Simulation summary

α-quartz SiO2 [P3221], Al on Si's site next to a vacancy of O, charge 0, spin 1/2, about C1 symmetry, nucleus: O with 2 Si at 1.60 to 1.62 Å, 1.6 Å from the atom with the most spin, the lower in isotropic coupling's size of 2 such / HSE06 (remark: this charge is never the stable one) / p-orbital spin population in the atom's PAW sphere: 0.054 electrons
the gas-phase protolysis NbCl5 + HI → NbCl4I + HCl / ωB97X-D3(BJ) / r_Nb–I (new bond in product 1): 2.60 angstrom / BO_Mayer(Nb–I) of the new bond in product 1: 1.27 / q_Hirshfeld(Nb) in product 1: 0.68 e / H-Cl bond length in the second product (bond formed by the reaction): 1.28 angstrom / Mayer bond index for the H-Cl bond formed in the second product: 0.99
α-GaN, O interstitial defect, defect charge 0, Cs point symmetry / PBEsol at r²SCAN's lattice / O-N bond distance at the defect site: 1.451 angstrom
gas-phase dissociation BCl2(NMe2) → BCl2 + NMe2 / PBE0-D3(BJ)//ωB97X-D3(BJ) (remark: not checked against measurements) / bond dissociation energy D_0: 5.19 eV
regular Si-O bond near the interface of SiO2 on Si0.75Ge0.25(001) strained to Si, 0.6 Å into the Si0.75Ge0.25 from interface 1, total charge 0, reaction: Si-O + H2 → Si-H + H-O / HSE06 (remark: one path at one site in one model; the reactants have a lower arrangement; not checked against measurements) / relative energy of the initial state (zero: separated neutral site and H2 gas molecule): 0.32 eV
Si-terminated hexagonal MoSi2(10-11) with adsorbed SiCl4 / r²SCAN+rVV10//rev-vdW-DF2 (remark: the same calculation in rev-vdW-DF2 missed its lab check) / energy of adsorption (negative = exothermic): -0.43 eV / formation energy w.r.t. HCl(g) + SiH4(g) + H2(g): -3.76 eV
amorphous InGaZnO4 (cooled at 270 K/ps), O atom (bonded to 1 In and 3 Zn at 1.89 to 2.14 Å), defect-free, quenched sample 4 / LAK on r²SCAN geometries (remark: such values missed their lab check; a learned potential made the glass; the sign means little, as η is near 1) / ¹⁷O quadrupole coupling constant (C_Q): -1.33 MHz
F_i defect in amorphous In-Ga-Zn oxide, cation ratio In:Ga:Zn = 1:2:1, at a site where it rests at charge -1 as a fluoride ion, with F bonded to Ga at 1.97 Å, Zn at 2.11 Å, In at 2.45 Å, Fermi level at the conduction band minimum, against ½F2 / DD-PBE0 (remark: a learned potential made the glass; not checked against measurements; one site in one model) / defect formation energy, q = -1: -3.43 eV
elementary step SiCl2I2* → SiClI2* + Cl* on the Si-terminated (210) surface of TiSi (cell with b < c < a) / RPBE//rev-vdW-DF2 (remark: not checked against measurements; an adsorbate has partly split) / reaction energy for separately adsorbed reactants and products: -0.93 eV
amorphous indium-zinc oxide (2:1 In:Zn), O atom (neighbours Zn at 1.98 Å (which has 4 O), Zn at 2.03 Å (5 O), In at 2.21 Å (6 O), In at 2.30 Å (5 O); 2.4 Å from the defect) at interstitial H (charge 0; as H on metal; nearest metals Zn at 1.7 Å, In at 2.3 Å, Zn at 2.4 Å, Zn at 2.6 Å and In at 3.2 Å) / LAK on r²SCAN geometries (remark: a learned potential made the glass; the structure isn't a minimum in HSE06; this form is never the stable one in HSE06) / atomic s spin population ρs in the PAW sphere: 0.003 electrons / p-orbital spin population in the atom's PAW sphere: 0.082 electrons
Ag grown pseudomorphically on Nb(100), coverage of 1 monolayer / r²SCAN+rVV10 / Φ: 4.35 eV / shortest distance between the first layer and substrate Nb atoms: 2.91 angstrom / mean Bader charge per first-layer atom: -0.47 e / unsigned Hirshfeld spin moment per atom in the outermost layer: 0.00 Bohr magnetons / d-band center (εd) of the topmost layer relative to EF: -4.57 eV
bare W(110), reaction Mo(NtBu)2(NMe2)2 → Mo(NtBu)(NMe2)2* + NtBu* (Mo(NtBu)2(NMe2)2 = bis(tert-butylimido)bis(dimethylamido)molybdenum) at a full inhibitor layer of trimethoxy(propyl)silane (bound by Si(nPr)(OMe)3 → SiC5H13O2* + CH2O* + ½ H2; 2.0 per nm²), less one molecule per cell,, 1.48 nm² cell, gas at 10 Pa / transition-state theory on optB88-vdW//r²SCAN+rVV10 (remark: not checked against measurements; a higher saddle may lie on the way; the product can fall back, so it assumes a further step that takes 1 s; the reference layer relaxed to a lower form; with estimated vibrations) / base-10 logarithm of the per-site net rate in s⁻¹ at 150 °C, assuming no competing reactions: -9.8 / base-10 logarithm of the per-site net rate in s⁻¹ at 250 °C, assuming no competing reactions: -9.1 / base-10 logarithm of the per-site net rate in s⁻¹ at 350 °C, assuming no competing reactions: -10.8
aqueous [Pd(C6H5N3)(H2O)3]²⁺, square planar, singlet, ligand bound by 1 ring N, protonated at ring N; ligand, in any protonation state: benzotriazole / ωB97M-V/SMD//B3LYP-D4 with no outer waters / Pd–N(ring) Wiberg bond index: 0.47 / min. Pd–O(aqua) Wiberg bond order (WBO): 0.27 / maximum Pd–OH₂ Wiberg bond index: 0.32
t-phase HfO2 (space group P42/nmc) with 6.25 cation% Si, εxx = εyy = -1% referred to the polar phase's (111) plane, this phase's own lowest-energy orientation, one SQS realization, Hf30Si2O64 / r²SCAN+rVV10 (remark: the tetragonal cell is distorted, and is tetragonal only on average) / mean Bader charge on Si atoms: 3.31 e / mean Bader charge on Hf atoms: 2.74 e / mean Bader charge on O atoms: -1.39 e
gaseous NbH3Cp2 / PBE0-D3(BJ) / μ: 2.32 D / HOMO energy (E_HOMO): -6.51 eV / calculated HOMO-LUMO gap: 6.23 eV / vibrational zero-point energy: 506.1 kJ mol⁻¹ / S°(298 K): 394 J/(mol K)
wurtzite Ga0.75Sc0.25N with 8.33% Lu on the cation sublattice, fully relaxed Ga32Sc12Lu4N48 supercell, one special quasi-random structure / PBEsol (remark: not checked against measurements) / unit-cell edge length a: 3.317 angstrom / lattice constant c: 5.196 angstrom